DFT results

orthorhombic PbMgSn₃Se₂Te₃ [Amm2], +0.5% biaxial strain in the (001) plane by DFT (PBEsol) (remark: doubtful) -> strain energy Es 0.479 meV/atom
CoRu5Sn6 [C2/m], +2.4% biaxial strain in the (001) plane, other dimensions held by CHGNet 0.3.0 (machine-learned potential) -> strain energy Es 17.53 meV/atom, mean in-plane stress σ∥ (positive = tensile) 5.435 GPa
Ca2Pt2In [C2/c], +1.5% biaxial strain in the (100) plane, other dimensions held by SevenNet-0 (machine-learned potential) -> strain energy Es 4.472 meV/atom, mean in-plane stress σ∥ (positive = tensile) 1.925 GPa
orthorhombic La₂O₃ [Pnma], -1% biaxial strain in the (100) plane by PET-OMat-S+D3(BJ) (machine-learned potential) -> strain energy Es 1.843 meV/atom, mean in-plane stress σ∥ (positive = tensile) -1.950 GPa